compound  method  energy change from the start [eV]
Si: silicon with 1 Li and 1 H added, and 1 Si removed, in charge state −2, structure 64b2a2  Ours   (PBEsol)  -0.72